Simulation summary

At the DFT (LDA) level, Cd2HgSeTe2(0 1 0) surface (space group Imm2) (film thickness 9.2 Å) (remark: doubtful: it includes the strain energy of another functional's geometry) shows a surface energy per unit area of 0.36 J/m^2.

At the MACE-MPA-0+D3(BJ) (machine-learned potential) level, double perovskite Ba2O6TaY(1 1 0) surface (space group Fm-3m) (film thickness 12.0 Å) shows a surface energy per unit area of 1.58 J/m^2.

According to DFT-PBE, CuGeLa(11-20) surface (space group P63/mmc) (film thickness 8.6 Å) (remark: doubtful: it includes the strain energy of another functional's geometry) has a surface energy per unit area of 1.37 J/m^2.

According to DFT-PBEsol, the (10-10) surface of wurtzite ZnSe (space group P63mc) (10.3 Å film) has a surface energy per unit area of 0.37 J/m^2. In experiments on ZnSe (F-43m), the surface energy is 0.6 J/m² ((110) face, fracture energy, fracture experiments).

According to DFT-PBE, CuAu-type NiPt(1 1 0) surface (film thickness 7.7 Å) has a surface energy per unit area of 2.02 J/m^2.

According to DFT (LDA), ReSi4V(1 0 0) surface (space group C2/m) (film thickness 11.6 Å) (remark: doubtful: it includes the strain energy of another functional's geometry) has a surface energy per unit area of 2.71 J/m^2.

According to PBE+D3, ordered Sn0.5Ge0.5(10-10) surface (space group P63/mmc) (film thickness 13.3 Å) (remark: doubtful: it includes the strain energy of another functional's geometry) has a surface energy per unit area of 0.45 J/m^2.

According to PET-MAD-S 1.6 (machine-learned potential), the (010) surface of ScGaN2 (space group Pmc21) (11.8 Å film) has a surface energy per unit area of 1.85 J/m^2.

According to DFT-PBE, ordered Ta0.5Nb0.5P(1 0 0) surface (space group Imm2) (film thickness 6.7 Å) has a surface energy per unit area of 2.63 J/m^2.

At the DFT (r2SCAN) level, In2Pd(0 1 0) surface (space group I4/mmm) (film thickness 5.5 Å) shows a surface energy per unit area of 0.74 J/m^2.

At the DFT-PBE level, CNb(1 1 0) surface (space group F-43m) (film thickness 5.1 Å) (remark: doubtful: it includes the strain energy of another functional's geometry) shows a surface energy per unit area of 1.95 J/m^2. In experiments on CNb (Fm-3m), the mean surface energy is 2.35 J/m².

At the DFT-PBE level, CuGaTe2(11-20) surface (space group R-3m) (film thickness 6.0 Å) shows a surface energy per unit area of 0.39 J/m^2.

At the PBE+D3(BJ) level, ordered Ga0.6Al0.4As(11-20) surface (space group R3m) (film thickness 6.1 Å) (remark: doubtful: it includes the strain energy of another functional's geometry) shows a surface energy per unit area of 0.93 J/m^2.

According to rev-vdW-DF2, ordered TiSi0.5Ge1.5(1 0 0) surface (space group C2) (film thickness 8.7 Å) (remark: doubtful: it includes the strain energy of another functional's geometry) has a surface energy per unit area of 1.55 J/m^2.

According to DFT (r2SCAN), the (0001) surface of trigonal Te (space group P3121) (6.0 Å film) (remark: doubtful: it includes the strain energy of another functional's geometry) has a surface energy per unit area of 0.25 J/m^2.

According to PBE+D3(BJ), CuO(1 0 1) surface (space group P42/mmc) (film thickness 5.1 Å) (remark: doubtful: it includes the strain energy of another functional's geometry) has a surface energy per unit area of 0.86 J/m^2.

At the EAM (force field) level, Ag2CoCu(1 1 0) surface (space group P4mm) (film thickness 5.8 Å) shows a surface energy per unit area of 1.22 J/m^2.

According to MACE-MPA-0 (machine-learned potential), the (010) surface of Li2CuO2 (space group Immm) (3.7 Å film) has a surface energy per unit area of 0.66 J/m^2.

According to DFT-PBEsol, the (10-11) surface of corundum-type Ti2O3 (space group R-3c) (6.3 Å film) has a surface energy per unit area of 1.78 J/m^2.

According to PET-MAD-S 1.6 (machine-learned potential), scheelite-type AsO4Y(0 0 1) surface (space group I41/a) (film thickness 11.1 Å) has a surface energy per unit area of 0.90 J/m^2.

At the RPBE level, the (110) surface of Heusler Ni2MnSn (space group Fm-3m) (8.6 Å film) (remark: doubtful: it includes the strain energy of another functional's geometry) shows a surface energy per unit area of 1.20 J/m^2.

At the PET-OMat-S (machine-learned potential) level, hexagonal CdTe(11-20) surface (film thickness 9.2 Å) shows a surface energy per unit area of 0.16 J/m^2.

At the DFT (LDA) level, AsGa6P2Sb3(10-10) surface (space group P31m) (film thickness 6.2 Å) (remark: doubtful: it includes the strain energy of another functional's geometry) shows a surface energy per unit area of 0.62 J/m^2.

At the PET-OMAD-S (machine-learned potential) level, Hf2ReZn(1 1 0) surface (space group Fm-3m) (film thickness 6.9 Å) shows a surface energy per unit area of 2.01 J/m^2.

According to PET-MAD-S 1.6 (machine-learned potential), the (11-20) surface of MgZnSSe (space group P3m1) (10.1 Å film) has a surface energy per unit area of 0.41 J/m^2.

According to DFT-PBEsol, Nb2O5(0 1 0) surface (space group Pmmn) (film thickness 12.9 Å) has a surface energy per unit area of 0.72 J/m^2.

According to DFT-PBE, fluorite-type AuGa2(1 1 1) surface (film thickness 7.2 Å) has a surface energy per unit area of 0.59 J/m^2.

At the DFT-PBEsol level, CNNbTi(11-20) surface (space group R3m) (film thickness 7.7 Å) shows a surface energy per unit area of 3.20 J/m^2.

According to LDA (VWN), NbPS(0 0 1) surface (space group Immm) (film thickness 17.9 Å) (remark: doubtful: it includes the strain energy of another functional's geometry) has a surface energy per unit area of 1.58 J/m^2.

According to DFT (LDA), the (100) surface of Pt2Mo-type VNi2 (space group Immm) (6.3 Å film) (remark: doubtful: it includes the strain energy of another functional's geometry) has a surface energy per unit area of 3.21 J/m^2.

According to MEAM (force field), the (001) surface of Fe (space group Fm-3m) (8.5 Å film) has a surface energy per unit area of 2.34 J/m^2. In the lab, Fe (Im-3m) shows a mean surface energy of 1.95 J/m².

At the DFT (LDA) level, the (11-20) surface of TaNbC (space group P3m1) (4.7 Å film) (remark: doubtful: it includes the strain energy of another functional's geometry) shows a surface energy per unit area of 3.74 J/m^2.